Within HSE06+D3(BJ)//r2SCAN+rVV10, W6 cluster adsorbed on the clean (001) surface of monoclinic WO3 (lowest form found, unreacted with the surface) (remark: the same calculation in r2SCAN+rVV10 missed its lab check; includes a change of depth between the clusters; rests on an intact structure that is metastable against reacting with the surface) is found to have an energy required to break up into separate 4- and 2-atom clusters on the surface of 1.73 eV.

Within rev-vdW-DF2, the band of the antisymmetric deformation of CH3 bonded to three Ru (2 modes per cell) at the reacting site after the step OMe* → O* + CH3* (earlier: OMe is adsorbed alone) on bare Ru(0001) (1.0 nm² cell) (remark: not checked against measurements; the product may have lower forms) is found to have an IR intensity per cell with the field normal to the surface of 0.0 km/mol.

Within B3LYP-D4/C-PCM, the saddle point for cleavage of the Sc-O bond of the ScCl2(H2O)-OSc(OH)2(H2O) model cluster of Sc2O3 by H2O, in aqueous solution (3 further explicit waters, in pure water, hydrolysis; at this point: Sc-O breaks) is found to have a d(Sc–O) for the bond to the leaving group of 3.125 Å and an abs(ν_imag) of 77 1/cm.

Within r2SCAN on HSE06 geometries, the Ti(Al)-H(i) complex in aluminum nitride (charge +1, spin 1/2, about Cs symmetry, nucleus: N with 1 H at 1.03 Å, 3 Al at 1.96 to 1.98 Å and 1 Ti at 2.14 Å, 2.14 Å from the atom with the most spin) (remark: this charge is never the stable one) is found to have a quadrupolar coupling constant CQ for nitrogen-14 of 2.42 MHz and a ∫(ρ↑ − ρ↓) dV over the atom's Voronoi cell of 0.033 electrons.

Within LC-ωPBE-D3(BJ)/SMD//B3LYP-D4 with no outer waters, the aqueous half-reaction [VO2F(OH)]⁻ + H2O + H⁺ + e⁻ → [VOF(OH)2(H2O)]⁻ (remark: the same calculation in ωB97M-V/SMD missed its lab check; the method's mean absolute error on like measurements is 0.44 V) is found to have an E°_red (vs. SHE) of 0.38 V.

Within LAK on r2SCAN geometries, a Zn atom (with a share of the trapped electrons; neighbours O at 1.92, 2.07 and 2.34 Å; nearest metal In at 2.53 Å; 4.04 Å from the defect) at interstitial H (charge -1; as a hydroxyl; nearest metals Zn at 2.3 Å, Zn at 2.4 Å, Ga at 2.6 Å, Zn at 2.8 Å and Ga at 3.1 Å) in amorphous In-Ga-Zn oxide (In:Ga:Zn = 1:2:1) (remark: such values missed their lab check; a learned potential made the glass; metals trap two of the electrons, and in HSE06 such forms are almost never as stable as charge +1) is found to have an electric quadrupole interaction constant C_Q(⁶⁷Zn) of 30.9 MHz and a ηQ of 0.85.

The reaction O-GaEt2* + H2O → O-GaEt(OH)* + C2H6 (co-reactant's ligand exchange; following O-H* + GaEt3 → O-GaEt2* + C2H6; the grafted Ga is bonded to one O and one OH of the surface) on hydroxylated α-Al2O3(0001), with 15.3 bridging OH per nm² (1.37 nm² cell) was studied in HSE06-D3(BJ)//r2SCAN+rVV10 (remark: r2SCAN+rVV10 missed its lab check on barriers), where its E(TS) − E(adsorbed reactants) equals 1.14 eV, its saddle-point energy relative to the reactant asymptote equals 0.55 eV and its backward activation energy from the adsorbed product complex equals 1.87 eV.

Within PBEsol, polar orthorhombic ZrO2 (space group 29) with a cation-site Ce fraction of 12.5% ((001) film at 0% biaxial strain, one quasi-random Zr28Ce4O64 cell, uniform polarization reversal through the tetragonal structure) (remark: not checked against measurements) is found to have a switching barrier Eb of 23.6 meV per formula unit, an energy difference between the reversed and initial states at fixed dopant positions of 2.9 meV per formula unit and a ferroelectric polarization Ps along c, half of the total reversal 2P_s of 47.9 μC cm⁻².

Al(C2H5)3* → Al(C2H5)2* + C2H5* on RuAl(100) with Al termination and a PF3 precoverage of 1.9 per nm² (1.07 nm² cell) was studied in harmonic transition-state theory on rev-vdW-DF2 (remark: this method missed its lab check on clean surfaces' barriers; an adsorbed state may be short-lived; no saddle, and the path may rise further; may be too fast, as any rise to the separated fragments isn't counted), where its base-10 logarithm of the forward reaction rate constant in s⁻¹ at 200 °C equals 6.4, its base-10 logarithm of the forward reaction rate constant in s⁻¹ at 300 °C equals 7.5 and its base-10 logarithm of the forward reaction rate constant in s⁻¹ at 400 °C equals 8.2.

The etch step I(g) → I (on its neighbour Ge), with the surface's Ge-Ge (the named bond) parted, and Ge-H formed (the first reaction of I• near the Ge-Ge dimer bond of (*Ge)2(*GeH)GeI) on germanium (100)-(2×1) with a single hydrogen on each dimer atom (1.28 nm² cell) was studied in r2SCAN+rVV10 (remark: not checked against measurements; its electronic state is in doubt; without the halogen atom's spin-orbit coupling), where its energy of the product relative to the separated reactants equals -1.16 eV.

An I atom (bonded to Hf, and to Si of the surface) of intact adsorbed HfI4 on NiSi(010) (clean surface, Pnma indexing, b = shortest axis) (coverage 0.89 per nm²) was studied in RPBE ΔSCF on r2SCAN+rVV10 geometries (remark: its lab check passed, but had no case like this; the thin slab distorts; the surface is metastable, as it has a lower form; partly dissociated, with a bond stretched by over 18%; at best metastable, as a reacted form is lower), where its I 3d5/2 core-level binding energy relative to EF (calibrated against one experimental peak) equals 619.52 eV.

An ordered monolayer of the thiol C12H26S (R-SH → RS* + ½ H2, R = dodecyl) on bare CoSi2(111), ending in a Si-Co-Si trilayer (3.28 molecules per nm², 2 per cell) was studied in r2SCAN+rVV10 on rev-vdW-DF2 geometries (remark: this kind of calculation missed its lab check; such changes were mostly too negative), where its work function shift ΔΦ on coating equals -1.65 eV.

O2 adsorbed on the Ir(211) surface with 1.6 preadsorbed EtCp ligands per nm² (1.82 nm² cell) was studied in r2SCAN+rVV10//rev-vdW-DF2 (remark: the same calculation in rev-vdW-DF2 missed its lab check on clean surfaces; an adsorbed state may be short-lived; only a state on top of the layer, and a chemisorbed one may have been missed; it may split as it lands), where its adsorption energy (negative values indicate binding) equals -0.15 eV.

A surface Hf atom (bonded to 6 O, and to O of the adsorbate; 1.3 Å below the adsorbate-free surface's top heavy atom) beside intact adsorbed EtCOOH on clean monoclinic HfO2(-111) surface (coverage 0.76 per nm²) was studied in HSE06 ΔSCF on r2SCAN+rVV10 geometries (remark: its lab check passed, but had no case like this; at best metastable, as a reacted form is lower; a bond of the surface opens; less sure for a transition metal in a compound), where its Hf 4f7/2 relative binding energy (substrate line set to zero) equals 0.12 eV.

the conversion of surface-bound NH3 to surface-bound NH2 and one H adatom on Rh(211) with acac preadsorbed at an areal density of 1.7 nm⁻² (1.78 nm² cell, acac: acetylacetonate) was studied in r2SCAN+rVV10//rev-vdW-DF2 (remark: the same calculation in rev-vdW-DF2 missed its lab check on clean surfaces' barriers; the slab's lower magnetic state isn't used; the clean surface's cell may differ in width), where its transition-state destabilization relative to the clean surface, both energies referenced to the gas (positive = less stable) equals 0.09 eV.

Within HSE06 on r2SCAN geometries, a Zn atom (bonded to 5 O; 2.88 Å from the defect) at interstitial H (charge +1; as a hydroxyl; nearest metals Zn at 2.3 Å, In at 2.6 Å, Ga at 2.8 Å, Zn at 2.9 Å and Ga at 2.9 Å) in amorphous In-Ga-Zn oxide (In:Ga:Zn = 1:3:2) (remark: such values missed their lab check; a learned potential made the glass; includes a lasting rearrangement of the glass) is found to have an electric quadrupole interaction constant C_Q(⁶⁷Zn) of -27.9 MHz.

the reaction Ni(CH2CHCH2)(Cp)* → Ni(CH2CCH2)(Cp)* + H* on Ni-terminated δ-Ni2Si(100) (axes b < a < c) precovered with 22.9 Ni per nm² (1.05 nm² cell) was studied in harmonic transition-state theory on rev-vdW-DF2 (remark: this method missed its lab check on clean surfaces' barriers; the program warned about an electronic state; may be too fast, as any rise to the separated fragments isn't counted), where its log10 γ at 300 °C, γ = reaction probability per gas-surface collision equals 0.0.

Si-C bond cleavage in aqueous solution at the corner Si(OH)-CH2 site of the otherwise H-capped Si4(CH2)6 cage (model cluster for SiC) by OH⁻ (3 further explicit waters, etchant at 1 mol/L, associative path) was studied in ωB97M-V/C-PCM//B3LYP-D4 (remark: this method missed its lab check), where its ΔG‡ at 25 °C (maximum rise in G from the reactants or any prior minimum) equals 122.1 kJ/mol and its log10 of the Eyring rate constant per bond (s⁻¹) at 25 °C and 1 M etchant equals -8.6.

K on Si's site in 4H-SiC (space group P63mc) (4H polytype, quasi-cubic (k) Si site, charge +1, 2 unpaired electrons, no free-carrier scattering, 1e20 defects/cm³, averaged over directions) was studied in PBEsol (partly with r2SCAN force constants) + T-matrix and Boltzmann transport (remark: the same calculation in r2SCAN missed its lab check on dopants that give free carriers; the defect's scattering is probably a little low; leaves out scattering by the defect's spin or reorientation; from a small supercell, whose images affect the defect strongly), where its phonon thermal conductivity at 200 K equals 174 W/m·K, its phonon thermal conductivity at 400 K equals 95.9 W/m·K and its phonon thermal conductivity at 600 K equals 70.6 W/m·K.

Within DD-r2SCAN, Al on Ge's site next to P on Ge's site in α-quartz GeO2 (space group P3121) (in its lowest form at each charge) (remark: its two charges lie on unlike sites or axes; not checked against measurements) is found to have a (0/1+) level relative to the valence band maximum of 2.11 eV, a pressure dependence of the (+1/0) level above EV, d(ET − EV)/dP of 7 meV/GPa and a d[EC − ε(+1/0)]/dP of 40 meV/GPa.

N on O's site with added H near the interface of amorphous Al2O3 on ZnO(11-20) (2.3 Å into the ZnO from interface 1) was studied in r2SCAN (remark: one site in one model; the passivant doesn't stay bonded at the defect; the same calculation in HSE06 missed its lab check), where its defect transition level (+1/0) above EV of ZnO equals 0.23 eV.

Within HSE06 on r2SCAN+rVV10 geometries, polar Pca2₁ HfO2 containing Y on 12.5% of cation sites together with compensating O-site vacancies on 3.12% of O sites ((001) film at +2% biaxial strain, one quasi-random Hf28Y4O62 cell) (remark: not checked against measurements) is found to have a calculated band-gap energy (counting any defect levels) of 5.4 eV.

Within r2SCAN molecular dynamics, one impact of a neutral 50 eV Ar atom on free monolayer of h-BN (incident at 75° from the normal, on a line that passes 1.75 Å from N at the top and 1.78 Å from B at the top, slab at 0 K, depths below the host's highest atom, negative above it) (remark: one trajectory, not a mean) is found to have a projectile dNN (t = 0.8 fs) of 3.46 Å, a projectile dNN (t = 5 fs) of 3.42 Å, a projectile dNN (t = 9.2 fs) of 3.18 Å, a projectile dNN (t = 13.4 fs) of 2.96 Å, a projectile dNN (t = 17.6 fs) of 2.82 Å and a projectile dNN (t = 21.8 fs) of 2.74 Å.

MgZnO2 (Pmc21) with W on 3.12% of the Mg sites (6.6×10²⁰ cm⁻³) (ordered alloy, periodic array of neutral dopants, at the undoped r2SCAN lattice, site symmetry m, no spin-orbit coupling) was studied in r2SCAN (remark: not checked against measurements; another form is close in energy, and other methods may prefer it), where its shift ΔE of the lowest CBM-derived majority-spin level upon doping equals -0.563 eV, its lowest majority-spin CBM sublevel spectral weight equals 29 %, its ΔE on doping (2nd-lowest sublevel of the split CB edge, majority spin) equals -0.518 eV, its spectral weight of the second-lowest CBM-derived level (majority spin) equals 17 %, its shift upon doping of the third-lowest split CB-edge level, spin-majority equals 0.317 eV and its w3 of the split conduction band minimum (majority spin) equals 53 %.

A Zn atom (bonded to 5 O; 3.71 Å from the defect) at an O vacancy with one H 3.8 Å away (charge -1; as H on metal; the missing O was bonded to 2 Ga and 1 Zn; the metals nearest to the vacant site are Zn at 1.7 Å, Ga at 1.8 Å, Zn at 2.1 Å, Zn at 2.4 Å and Zn at 2.8 Å) in gallium zinc oxide (amorphous, 1 Ga per 2 Zn) was studied in LAK on r2SCAN geometries (remark: such values missed their lab check; a learned potential made the glass; metals trap two of the electrons, and in HSE06 such forms are almost never as stable as charge +1), where its electric quadrupole interaction constant C_Q(⁶⁷Zn) equals -20.2 MHz.

Within r2SCAN, a Zn atom (bonded to 5 O; 3.55 Å from the defect) at interstitial H (charge -1; as a hydroxyl; nearest metals Zn at 2.2 Å, Zn at 2.4 Å, Zn at 2.5 Å, Zn at 2.5 Å and Zn at 2.6 Å) in indium zinc oxide (amorphous, 1 In per 2 Zn) (remark: such values missed their lab check; a learned potential made the glass; it may ionize in a larger cell; metals trap two of the electrons, and in HSE06 such forms are almost never as stable as charge +1; includes a lasting rearrangement of the glass) is found to have an electric quadrupole interaction constant C_Q(⁶⁷Zn) of 17.3 MHz and a ηQ of 0.71.

The P–vacancy complex in cubic palladium (space group Fm-3m) (P next to 8 Pd, including the vacancy's formation, P taken from P2 gas) was studied in r2SCAN (remark: not checked against measurements; run without spin, though r2SCAN would give the crystal moments), where its dissolution energy neglecting zero-point vibrations equals -1.96 eV and its solution energy E_sol including zero-point energy equals -1.95 eV.

a bilayer of SnSSe (Se-Sn-S from the bottom) on SnSSe (S-Sn-Se from the bottom) sliding from AbC AcB to AbC BaC stacking (sites lettered from the bottom, anions in capitals) was studied in r2SCAN+rVV10 (remark: not checked against measurements), where its unit-cell parameter frozen at the single-layer value equals 3.736 Å, its magnitude of the vacuum-level difference across a freestanding SnSSe layer on this lattice equals 0.301 V, its change in the electrostatic potential step (top vacuum minus bottom vacuum) equals -6.0 mV, its switchable 2D polarisation (half the magnitude of the change in vertical dipole per unit area) equals 0.027 pC/m, its energy per unit area required to separate the layers equals 16.09 meV/Å^2 and its E_barrier for interlayer sliding equals 16.86 meV per unit cell.

An O atom (bonded to 1 In and 3 Ga; 3.07 Å from the defect) at an O vacancy (charge 0; the missing O was bonded to 3 Ga; nearest metals Ga at 1.5 Å, Ga at 1.5 Å, Ga at 2.4 Å, Ga at 3.0 Å and Ga at 3.0 Å) in amorphous In-Ga oxide (In:Ga = 1:2) was studied in LAK on r2SCAN geometries (remark: such values missed their lab check; a learned potential made the glass), where its ¹⁷O NMR quadrupolar coupling parameter C_Q equals 2.87 MHz.

Within ωB97M-V//r2SCAN+rVV10, the reaction AlBr* + F* + SiBr4(g) → AlBr2* + SiFBr3(g) at a top Al atom (originally bonded to 5 F) on α-AlF3(11-20) surface (1.39 nm² cell) (remark: not checked against measurements; a state may be metastable) is found to have an energy change on ligand uptake of 0.23 eV.

Br(i) diffusion in gallium phosphide (path: the lowest for long-range travel, charge +1) was studied in r2SCAN (remark: not checked against measurements), where its migration energy equals 1.03 eV, its volume of migration, defined as +∂Em/∂p equals 4.2 Å³, its rate of change of the diffusion barrier with equibiaxial tensile strain in the (001) plane, lowest value over orientations equals -82 meV/%, its dE_m/dε for in-plane biaxial strain, (001) plane (ε > 0 in tension, max. over orientations) equals 86 meV/%, its lower limit over orientations of the slope of hopping barrier versus tensile strain, uniaxial loading along [110] equals -42 meV/% and its max. dE_m/dε over orientations (uniaxial stress ∥ [110], tensile ε > 0) equals 53 meV/%.

Within LAK ΔSCF on r2SCAN geometries, a Zn atom (neighbours O at 1.89, 1.90 and 1.91 Å; nearest metal Zn at 2.85 Å; 3.72 Å from the defect) at an O vacancy (charge +2; the missing O was bonded to 1 In and 3 Zn; nearest metals Zn at 1.7 Å, Zn at 1.9 Å, Zn at 2.5 Å, In at 2.7 Å and Zn at 3.3 Å) in indium zinc oxide (amorphous, 1 In per 5 Zn) (remark: not checked against measurements; a learned potential made the glass; includes a lasting rearrangement of the glass; without the cell's charged background, about 0.2 eV higher per unit of positive charge) is found to have a ΔEB(Zn 2p) with respect to the pristine-film Zn average of 0.88 eV.